Simulation summary

Q: What does HSE06 give for A15 Nb3Sn (-3% biaxial strain parallel to (110))?
A: The E(ε) − E(0) is 13.02 meV/atom and the mean in-plane normal stress in the tension-positive convention is -7.823 GPa.

Task: estimate the r²SCAN+rVV10 result for Sn2Te3 (R-3m) (+3.6% biaxial strain parallel to (0001)) (remark: doubtful).
Answer: E(ε) − E(0) 12.43 meV/atom

Task: estimate the PBEsol result for ordered Sn0.5Si0.375Ge0.125 (P3m1) (-1.5% biaxial strain parallel to (0001)).
Answer: E(ε) − E(0) 5.862 meV/atom and mean in-plane normal stress in the tension-positive convention -2.229 GPa

Task: estimate the mBEEF result for K2NiF4-type Ca2GeO4 (I4/mmm) (+1% uniaxial strain along [110]).
Answer: E(ε) − E(0) 0.616 meV/atom and stress along the uniaxial loading direction (positive for tension) 2.568 GPa

Task: estimate the CHGNet 0.3.0 (machine-learned potential) result for Ti3Co3RuAl (C222_1) (+2.25% [100]/[010] shear strain).
Answer: E(ε) − E(0) 0.612 meV/atom and shear stress component 0.710 GPa

Q: What does PET-MAD-S 1.6 (machine-learned potential) give for ordered Hf0.25Ti0.75O2 (Immm) (uniaxially strained by +0.8% along [100])?
A: The E(ε) − E(0) is 0.797 meV/atom and the stress along the uniaxial loading direction (positive for tension) is 2.935 GPa.

Q: What does EAM (force field) give for Ta7Co6 (R-3m) (+1% biaxial strain parallel to (0001), zero out-of-plane strain)?
A: The E(ε) − E(0) is 3.201 meV/atom and the mean in-plane normal stress in the tension-positive convention is 3.441 GPa.

Q: What does SevenNet-l3i5 (machine-learned potential) give for SrIn2SnO6 (R-3) (+1% biaxial strain in the (0001) plane)?
A: The E(ε) − E(0) is 2.529 meV/atom and the mean in-plane normal stress in the tension-positive convention is 2.473 GPa.

Task: estimate the rev-vdW-DF2 result for Hf4SnS4Se6 (P3m1) (uniaxially strained by +3% along [1-100]).
Answer: E(ε) − E(0) 7.488 meV/atom and stress along the uniaxial loading direction (positive for tension) 3.357 GPa

Task: estimate the rVV10 result for Si2H2Cl4 (P2_1/c) (uniaxially strained by +1.5% along [001]).
Answer: E(ε) − E(0) 0.113 meV/atom and stress along the uniaxial loading direction (positive for tension) 0.107 GPa

Q: What does PET-MAD-S 1.6+D3(BJ) (machine-learned potential) give for Cd5Hg2STe6 (Cm) (+2.4% biaxial strain in the (001) plane, other dimensions held)?
A: The E(ε) − E(0) is 10.41 meV/atom and the mean in-plane normal stress in the tension-positive convention is 2.002 GPa.

Task: estimate the Tersoff (force field) result for ordered Si0.3Ge0.7 (I-4m2) (uniaxially strained by +0.8% along [100]).
Answer: E(ε) − E(0) 0.621 meV/atom and stress along the uniaxial loading direction (positive for tension) 1.136 GPa

Task: estimate the r2SCAN result for CdHg3Zn4Se8 (P3m1) (-0.8% biaxial strain in the (10-10) plane).
Answer: E(ε) − E(0) 0.917 meV/atom and mean in-plane normal stress in the tension-positive convention -0.710 GPa

Q: What does MACE-MPA-0 (machine-learned potential) give for Zr3NO (R-3) (+1.12% [1-100]/[0001] shear strain)?
A: The E(ε) − E(0) is 0.487 meV/atom and the shear stress component is 0.944 GPa.

Task: estimate the MACE-MPA-0 (machine-learned potential) result for Sc4IrNi2Zn (R-3m) (uniaxially strained by -1.5% along [1-100]).
Answer: E(ε) − E(0) 1.523 meV/atom and stress along the uniaxial loading direction (positive for tension) -1.942 GPa

Task: estimate the MACE-MPA-0 (machine-learned potential) result for Nb3MoRu2 (P4/mmm) (-1% biaxial strain parallel to (001)).
Answer: E(ε) − E(0) 3.440 meV/atom and mean in-plane normal stress in the tension-positive convention -3.269 GPa

Task: estimate the SevenNet-0+D3(BJ) (machine-learned potential) result for CdTl4P4Se (R3m) (+2.4% uniaxial strain along [1-100]).
Answer: E(ε) − E(0) 1.885 meV/atom and stress along the uniaxial loading direction (positive for tension) 0.940 GPa

Task: estimate the r2SCAN result for AgCu2S2O10 (C2/m) (uniaxially strained by -1% along [010]).
Answer: E(ε) − E(0) 0.406 meV/atom and stress along the uniaxial loading direction (positive for tension) -0.675 GPa

Task: estimate the SG4 result for chalcopyrite ZnSnP2 (+2% biaxial strain parallel to (110)).
Answer: E(ε) − E(0) 7.975 meV/atom and mean in-plane normal stress in the tension-positive convention 2.905 GPa

Task: estimate the MACE-MPA-0 (machine-learned potential) result for Co5AlCu (I4mm) (-0.8% biaxial strain parallel to (001)).
Answer: E(ε) − E(0) 0.332 meV/atom and mean in-plane normal stress in the tension-positive convention -0.611 GPa

Q: What does PET-OMAD-S (machine-learned potential) give for La2Pt8NiPd (P6/mmm) (+2% biaxial strain in the (10-10) plane, other dimensions held)?
A: The E(ε) − E(0) is 16.70 meV/atom and the mean in-plane normal stress in the tension-positive convention is 7.106 GPa.

Task: estimate the r2SCAN result for CuNbO3 (C2/m) (uniaxially strained by +4.5% along [100]).
Answer: E(ε) − E(0) 6.030 meV/atom and stress along the uniaxial loading direction (positive for tension) 3.464 GPa

Q: What does PET-OMat-S (machine-learned potential) give for Ru3Co2 (I4/mmm) (uniaxially strained by +2.4% along [001])?
A: The E(ε) − E(0) is 4.629 meV/atom and the stress along the uniaxial loading direction (positive for tension) is 4.733 GPa.

Q: What does PET-OMat-S (machine-learned potential) give for a sheet of ZrSe3 (+2.4% biaxial strain in its plane)?
A: The E(ε) − E(0) is 8.737 meV/atom and the mean in-plane stress (σ_xx + σ_yy)/2 (negative in compression) is 2.143 N/m.

Task: estimate the PET-MAD-S 1.6 (machine-learned potential) result for InGaBi2 (C2/m) (+2.4% biaxial strain in the (001) plane, other dimensions held).
Answer: E(ε) − E(0) 8.307 meV/atom and mean in-plane normal stress in the tension-positive convention 1.836 GPa

Task: estimate the PET-OMat-S (machine-learned potential) result for A15 Zr3Au (-1.5% biaxial strain parallel to (111)).
Answer: E(ε) − E(0) 4.930 meV/atom and mean in-plane normal stress in the tension-positive convention -2.532 GPa

Q: What does r2SCAN give for antiperovskite Sr3SnO (Pm-3m) (-3% biaxial strain in the (001) plane, other dimensions held)?
A: The E(ε) − E(0) is 20.61 meV/atom and the mean in-plane normal stress in the tension-positive convention is -4.277 GPa.

Q: What does r2SCAN give for LaAu2CdGa2 (P-3m1) (uniaxially strained by +1.5% along [0001]) (remark: doubtful)?
A: The E(ε) − E(0) is 0.675 meV/atom.

Q: What does r2SCAN give for Li2PtH6 (Fm-3m) (+2% uniaxial strain along [110], other dimensions held)?
A: The E(ε) − E(0) is 0.548 meV/atom and the stress along the uniaxial loading direction (positive for tension) is 1.381 GPa.

Task: estimate the r2SCAN result for Cd7Se3Te4 (R3m) (+3.6% [1-100]/[0001] shear strain).
Answer: E(ε) − E(0) 1.685 meV/atom and shear stress component 0.463 GPa

Q: What does PET-OMat-S (machine-learned potential) give for ZrVCu2Ga4 (P4mm) (+3% axial strain along [100] at fixed cross-section)?
A: The E(ε) − E(0) is 6.218 meV/atom and the stress along the uniaxial loading direction (positive for tension) is 4.160 GPa.

Task: estimate the r2SCAN result for ordered Mg0.25Hg0.75S (R3m) (+1.5% biaxial strain parallel to (11-20)).
Answer: E(ε) − E(0) 2.915 meV/atom and mean in-plane normal stress in the tension-positive convention 1.275 GPa